{"formula": "amorphous In-Ga-Zn oxide (In:Ga:Zn = 2:1:3)", "case": "O atom (bonded to 1 In and 3 Zn; 2.92 Å from the defect) at an O vacancy holding two H (charge +2; as one H on metal and a hydroxyl; the missing O was bonded to 1 In and 2 Zn; nearest metals Zn at 1.9 Å, In at 2.2 Å, Zn at 2.4 Å, In at 3.1 Å and Zn at 3.6 Å)", "xc": "HSE06 on r²SCAN geometries", "remark": "such values missed their lab check; a learned potential made the glass", "¹⁷O quadrupole coupling C_Q (eQV_zz/h) [MHz]": 1.64}
{"formula": "amorphous InGaZnO_x (In/Ga/Zn molar ratio 4/1/1)", "case": "Zn atom (bonded to 4 O at 1.93 to 2.14 Å), melt-quench model no. 1, without defects", "xc": "HSE06 on r²SCAN geometries", "remark": "such values missed their lab check; a learned potential made the glass", "⁶⁷Zn NMR quadrupolar coupling parameter C_Q [MHz]": 25.3}
{"formula": "aqueous conversion of [Sn(H3SiO4)(OH)3(H2O)2] (distorted octahedral, singlet, ligand bound by 1 O, protonated at O ×3) to [Sn(H3SiO4)(OH)3(H2O)] (trigonal bipyramidal, singlet, ligand bound by 1 O, protonated at O ×3)", "case": "balanced by liquid water; ligand, in any protonation state: silicate", "xc": "ωB97M-V/SMD//B3LYP-D4 with no outer waters", "remark": "not checked against measurements", "standard Gibbs free energy change at 25 °C [kJ mol⁻¹]": 9.0}
{"formula": "reaction RuO2Br(g) + e⁻ → RuO2⁺(g) + Br⁻(g) + e⁻", "xc": "B2GP-PLYP-D3(BJ)//ωB97X-D3(BJ)", "remark": "not checked against measurements", "thermochemical onset at 0 K [eV]": 9.84}
{"formula": "aqueous complexation reaction [Ru(H2O)6]³⁺ + C7H5O2⁻ = [Ru(C7H5O2)(H2O)5]²⁺ + H2O", "case": "ligand, in any protonation state: benzoate", "xc": "LC-ωPBE-D3(BJ)/SMD//B3LYP-D4 with no outer waters", "remark": "the same calculation in ωB97M-V/SMD missed its lab check; the method's mean absolute error on like measurements is 8.8 log units", "lg K for complex formation at 25 °C": 15.6}
{"formula": "rutile GeO2", "case": "stress-free, space group P42/mnm, the ideal rutile cell's axes a ≤ b", "xc": "DFT (LDA)", "remark": "this method missed its lab check", "a [Å]": 4.382, "b-axis length [Å]": 4.382, "unit-cell dimension c [Å]": 2.867, "volume per formula unit [Å^3]": 27.52}
{"formula": "4H-carborundum", "case": "(Be_{Si} + H_{i}) complex, at the k site of the Si sublattice, magnetization 1 μB (charge state 0) and 0 μB (charge state -1), metastable geometry in charge state -1", "xc": "DD-r²SCAN", "remark": "such barriers missed their lab check, and real ones can be far lower", "ΔEb for electron capture, q = 0 (classical, from potential energy curves along the configuration coordinate) [eV]": 2.21}
{"formula": "clean Ru(0001)", "case": "N atom (in C2H6N; bonded to 2 C, and to Ru of the surface) of reacted W(NtBu)2(NMe2)2 (split into C10H24N3W (on Ru) and C2H6N (on Ru)), adsorbate coverage of 0.63 per nm²", "xc": "r²SCAN ΔSCF on r²SCAN+rVV10 geometries", "remark": "not checked against measurements; other products may be lower", "core-level N 1s binding-energy shift (relative to N bonded to 2 C and W in gaseous W(NtBu)2(NMe2)2, after adding the adsorbate-free surface's work function) [eV]": -0.86, "initial-state part of the N 1s shift (relative to N bonded to 2 C and W in gaseous W(NtBu)2(NMe2)2, after adding the adsorbate-free surface's work function) [eV]": 1.50, "final-state (screening) part of the N 1s shift (relative to N bonded to 2 C and W in gaseous W(NtBu)2(NMe2)2, after adding the adsorbate-free surface's work function) [eV]": -2.36}
{"formula": "indium gallium zinc oxide", "sg": "P2/m", "case": "(Sn_{In} + V_{In}) complex, Ga and Zn ordered in rows, charge -2, on the In site with 6 O at 2.15 to 2.21 Å and the In site with 6 O at 2.17 to 2.23 Å, atom: Sn with 6 O at 1.99 to 2.19 Å, part of the defect", "xc": "PBEsol ΔSCF on r²SCAN geometries", "remark": "such values missed their lab check, which had only other elements", "ΔEB(Sn 3d) relative to Sn_Ga (q = +1) [eV]": -1.40}
{"formula": "clean Cu(111)", "case": "reaction Hf(MeCp)2Me(OMe) → Hf(MeCp)2(OMe)* + Me* (Hf(MeCp)2Me(OMe) = methoxo(methyl)bis(methylcyclopentadienyl)hafnium), lateral cell area 1.48 nm², under 10 Pa of gas", "xc": "transition-state theory on rev-vdW-DF2//r²SCAN+rVV10", "remark": "this method missed its lab check on sticking probabilities; from a constrained structure, not a true saddle; the product can fall back, so it assumes a further step that takes 1 s; with estimated vibrations", "log10 of the site-normalized net reaction rate in s⁻¹ at 150 °C, with competing channels neglected": -7.8, "log10 of the site-normalized net reaction rate in s⁻¹ at 250 °C, with competing channels neglected": -9.3, "log10 of the site-normalized net reaction rate in s⁻¹ at 350 °C, with competing channels neglected": -10.2, "log10 of the site-normalized net reaction rate in s⁻¹ at 450 °C, with competing channels neglected": -10.9}
{"formula": "gas-phase proton-transfer reaction BBr3 + CH3OH → BBr2OCH3 + HBr", "xc": "PBE0-D3(BJ)//ωB97X-D3(BJ)", "enthalpy change of the reaction at 298 K [kJ mol⁻¹]": -74.7}
{"formula": "gaseous WO(OH)2", "case": "name: dihydroxooxotungsten", "xc": "r²SCAN-D4//ωB97X-D3(BJ)", "remark": "not checked against measurements", "vertical IP [eV]": 7.79, "adiabatic ionisation potential (AIP) [eV]": 7.64, "electron affinity (vertical) [eV]": 0.15, "adiabatic electron affinity EA_ad [eV]": 0.86, "E(neutral) − E(anion) at the anion's equilibrium geometry [eV]": 1.33}
{"formula": "P segregant at the coincidence interface between Cu(111) and β-Si3N4(0001)", "case": "solute coverage 1 atom per 0.50 nm², 9:1 coincidence cell, 0° rotation, Si3N4 strained -0.3% and -0.3%", "xc": "DFT (r2SCAN)", "remark": "this method missed its lab check; an idealized interface, with no sites tried inside the Si3N4; may not be fully relaxed; the conductor would break within itself first; the fracture surfaces are metastable; includes a transfer of charge that parted faces wouldn't have", "Rice-Wang change in work of separation per solute atom, solute on the Si3N4 fracture surface (negative if embrittling) [eV]": 0.17, "ΔW_sep (solute on the Si3N4 fracture surface) [J/m²]": 0.05}
{"formula": "H-terminated Si(001)-(2×1) under −1.5% in-plane strain", "case": "reaction H* + H* → H2(g) (recombinative desorption) at the two atoms of one dimer (Si-H and Si-H), slab model with a 2.29 nm² lateral cell", "xc": "RPBE//r²SCAN+rVV10", "remark": "r2SCAN+rVV10 missed its lab check on barriers", "forward reaction barrier, Ea,fwd [eV]": 2.54, "reverse barrier height with respect to the products in their adsorbed state [eV]": 0.70}
{"formula": "bixbyite diindium trioxide", "case": "Ar_{i} defect, atoms exchanged with reservoirs of the pure elements", "xc": "r²SCAN with HSE06 band edges", "remark": "a lower state may be missing; not checked against measurements", "defect formation energy with EF halfway between the VBM and CBM [eV]": 5.16, "favored charge state for the Fermi level at the gap center [e]": 0.00}
{"formula": "fragmentation of gaseous Mg(NCO)2 into Mg(NCO) and NCO⁻ upon electron capture", "xc": "ωB97M-V//ωB97X-D3(BJ)", "remark": "not checked against measurements", "thermochemical onset at 0 K [eV]": 1.30}
{"formula": "Ir(CH2CHCH2)(CO)3* → Ir(CH2CCH2)(CO)3* + H* on Ir(111)", "xc": "harmonic transition-state theory on r²SCAN+rVV10//rev-vdW-DF2", "remark": "the same calculation in rev-vdW-DF2 missed its lab check on barriers; the barrier may be far too high, as the path may not begin at the reactant's lowest pose; it probably has a faster way to split", "common logarithm of the rate constant of the back reaction in s⁻¹ per site, at 300 °C and unit coverages": 6.0, "base-10 logarithm of the reactive sticking coefficient at 300 °C": 0.0}
{"formula": "e + AsOF3 → O + AsF3+ + 2e (dissociative ionization, gas phase)", "xc": "PBE0-D3(BJ)//ωB97X-D3(BJ)", "remark": "not checked against measurements", "thermochemical onset at 0 K [eV]": 14.88}
{"formula": "α-cristobalite SiO2(101) with 4.9 F per nm²", "case": "recoil ejection of F from the surface, kick 25° from the outward normal at a random open azimuth to the F atom, which has 1 F-Si bond to the surface and is outermost, 1.63 nm² cell at 0 K", "xc": "RPBE on r²SCAN geometries", "remark": "not checked against measurements", "rigid dissociation energy for loss of neutral F (no atoms relaxed) [eV]": 6.74}
{"formula": "one Ga adatom on a free-standing one-layer h-BN sheet with a single B vacancy whose 3 rim atoms are O in place of the host atoms", "xc": "HSE06+rVV10 on r²SCAN+rVV10 geometries", "remark": "not checked against measurements", "activation energy for penetration of the sheet from the site where it lands [eV]": 3.32}
{"formula": "amorphous AlF3", "case": "ligand transfer F* + SiCl4 → Cl* + SiFCl3, which hands Cl to a top Al atom (originally bonded to 5 F), periodic surface cell, 1.39 nm² in area", "xc": "transition-state theory on r²SCAN+rVV10", "remark": "this method missed its lab check on barriers; a higher saddle may lie on the way; one site of one small amorphous model; the barrier may be largely the molecule's release from another site", "log10(rate/s⁻¹) per free site, from the gas at 1 Torr and 150 °C": -4.6, "log10(rate/s⁻¹) per free site, from the gas at 1 Torr and 250 °C": -3.6, "log10(rate/s⁻¹) per free site, from the gas at 1 Torr and 350 °C": -2.9, "common logarithm of the elementary-step rate constant in s⁻¹ at 150 °C, referenced to the adsorbed state": -1.4, "common logarithm of the elementary-step rate constant in s⁻¹ at 250 °C, referenced to the adsorbed state": 1.1, "common logarithm of the elementary-step rate constant in s⁻¹ at 350 °C, referenced to the adsorbed state": 2.8}
{"formula": "surface reaction CH3CH* → CH3* + CH* on the Si termination of TiSi(210) indexed with b < c < a", "xc": "harmonic transition-state theory on r²SCAN+rVV10//rev-vdW-DF2", "remark": "the same calculation in rev-vdW-DF2 missed its lab check on barriers", "lg(k_fwd/s⁻¹) at 200 °C": -4.0, "lg(k_fwd/s⁻¹) at 300 °C": -0.9, "lg(k_fwd/s⁻¹) at 400 °C": 1.4, "common logarithm of the rate constant of the back reaction in s⁻¹ per site, at 300 °C and unit coverages": 2.7}
{"formula": "gaseous RuF2Cl2⁺", "case": "doublet, cation of: dichlorodifluororuthenium", "xc": "B2GP-PLYP-D3(BJ)//ωB97X-D3(BJ)", "electronic energy of the quartet relative to the doublet [eV]": 0.20}
{"formula": "amorphous In-Ga oxide (In:Ga = 1:1)", "case": "O atom (bonded to 3 In and 1 Ga at 1.84 to 2.23 Å), defect-free, quenched sample 3", "xc": "HSE06 on r²SCAN geometries", "remark": "such values missed their lab check; a learned potential made the glass", "¹⁷O quadrupole coupling C_Q (eQV_zz/h) [MHz]": -2.62}